First-principles data

- body-centered cubic Ag3PO4(110) on monoclinic As2S3(010): r2SCAN+rVV10 with HSE06 band edges valence band offset (Ag3PO4 relative to As2S3) 0.75 eV, conduction band offset (Ag3PO4 relative to As2S3) -0.19 eV